DFT results

tantalum(IV) sulfide (TaS2) (#166) (-0.8% [1-100] uniaxial strain) was studied in r2SCAN+SOC, where its density of states within about 0.2 eV of the Fermi level equals 0.506 states/eV per atom and its mean Fermi velocity equals 5.244 10⁵ m/s. ScTiV2P2 (#107) was studied in DFT (PBEsol), where its density of states within about 0.2 eV of the Fermi level equals 0.386 states/eV per atom, its shear modulus (Hill average) equals 98.49 GPa, its Young's modulus (Hill average) equals 247.5 GPa, its elastic constant C11 equals 249.6 GPa, its elastic constant C12 equals 152.5 GPa and its elastic constant C13 equals 95.27 GPa. Ti6NiAs2 (#189) was studied in SCAN+rVV10, where its density of states within about 0.2 eV of the Fermi level equals 0.741 states/eV per atom. Within DFT (PBEsol), In3WTe2 (#139) is found to have a density of states within about 0.2 eV of the Fermi level of 0.816 states/eV per atom. Ta3Mo3Sb2 (#155) (keeping the V3Mo3Sb2 lattice) was studied in DFT (r2SCAN), where its density of states within about 0.2 eV of the Fermi level equals 0.436 states/eV per atom. Within DFT (LDA), α-Ti (P63/mmc) (+0.5% uniaxial strain along [11-20]) is found to have a density of states within about 0.2 eV of the Fermi level of 1.223 states/eV per atom, a mean Fermi velocity of 2.553 10⁵ m/s, an energy relative to the unstrained cell of 0.140 meV/atom and a uniaxial stress, positive in tension of 0.418 GPa. CaIrSn (P4/nmm) (at 6 GPa) was studied in MS-B86bl, where its density of states within about 0.2 eV of the Fermi level equals 0.459 states/eV per atom. Within DFT (r2SCAN), ScHf3Zr2 (#189) is found to have a density of states within about 0.2 eV of the Fermi level of 0.644 states/eV per atom.